Simulation summary

Compound & Case & Theory & Remark & Shortest bond length Mo-Mo [Å] & Longest bond length Mo-Mo [Å] & Bond length Mo-N (to the adsorbate) [Å] \\
\hline
adsorbate-free Mo(110) & surface Mo atom (bonded to 10 Mo, and to N of the adsorbate; 0.1 Å above the adsorbate-free surface's top heavy atom; one of 4 alike) beside reacted Mo(NtBu)2(NMe2)2 (split into C10H24MoN3 (on Mo) and C2H6N (on Mo)), coverage 0.65 per nm² & r2SCAN+rVV10 & other products may be lower & 2.68 & 3.21 & 2.24 \\